1. V3Mo3Sn2 (space group R-3), 2/2 SL: PBEsol formation energy -0.11 eV/atom
2. ordered TiMoGe0.5Si0.5 (space group P4mm): r²SCAN formation energy -0.27 eV/atom
3. Ru3AsP (space group P-3m1), 2 + 2 superlattice: r²SCAN density of states within about 0.4 eV of the Fermi level 0.625 states/eV per atom
4. ordered Ba2Zn0.5Cd0.5 (space group P4/mmm), 1/1 SL: PBEsol volume 41.9 Å³/atom
5. CdTiGa2 (space group P4/mmm): r²SCAN volume 16.7 Å³/atom
6. Fe2MnPt2Ni (space group P4mm): r²SCAN (remark: not the ground state) density of states within about 0.4 eV of the Fermi level 0.610 states/eV per atom, spin polarisation near the Fermi level -52.12 %, largest spin moment on one atom 3.891 μB
7. Ag2Au2SnGeO4 (space group C2), 1 + 1 superlattice: r²SCAN mean electron effective mass 0.55 m_e
8. NiO2, sheet, two layers, turned 180°, O over Ni: HSE06+D3 calculated band gap 2.89 eV
9. CrRu5 (space group P4/mmm): PBEsol density of states within about 0.4 eV of the Fermi level 1.163 states/eV per atom
10. CoNiFeCu (space group Pmm2), 1/1 SL: LDA (remark: doubtful: it includes the strain energy of another functional's geometry) formation energy 0.09 eV/atom
11. tetragonal perovskite BaTiO3: PBEsol (remark: doubtful: two programs disagree under PBEsol) median energy of the optical transitions 6.611 eV
12. NbS2 (space group P63mc): rev-vdW-DF2 volume 19.4 Å³/atom
13. Ti2Si (space group P4/nmm): WC density of states within about 0.4 eV of the Fermi level 0.903 states/eV per atom
14. SnSi4C (space group Cm): LDA (remark: doubtful: it includes the strain energy of another functional's geometry) formation energy 0.29 eV/atom
15. HfZrTiAlN (space group Amm2), 1/1 SL: optB88-vdW density of states within about 0.4 eV of the Fermi level 0.579 states/eV per atom
16. Fe3Si (space group Pm-3n): LDA formation energy -0.33 eV/atom; vs experimental value: Fe3Si (Fm-3m): formation enthalpy = -94.1 kJ/mol (298 K)
17. VCrB2 (space group Amm2), 1/1 SL: RPA@r2SCAN formation energy -0.67 eV/atom
18. ScInN2 (space group Cmmm), 1 + 1 superlattice: G0W0+BSE reflectance at 589 nm 20.75 %, refractive index at 589 nm 2.674
19. Po2Bi2S, nanosheet, bilayer, 0° twist, Po atop Bi: PET-MAD-S 1.6+D3(BJ) (machine-learned potential) binding energy of the two layers 0.302 J/m²
20. Ta4ReWMnCr (space group Pmm2), 1/1 SL: PET-OMat-S (machine-learned potential) volume 15.8 Å³/atom
21. Mg4TiIn (space group Amm2): PBEsol density of states within about 0.4 eV of the Fermi level 0.800 states/eV per atom, spin polarisation near the Fermi level 9.91 %, largest spin moment on one atom 0.913 μB
22. Co2PtPdSi2 (space group P-4m2): BEEF-vdW density of states within about 0.4 eV of the Fermi level 0.621 states/eV per atom
23. TaMoC2 (space group P-6m2), 1/1 SL: WC (remark: doubtful: it includes the strain energy of another functional's geometry) formation energy -0.25 eV/atom
24. HfCo4Zn (space group F-43m): r²SCAN (remark: doubtful) bulk modulus 173 GPa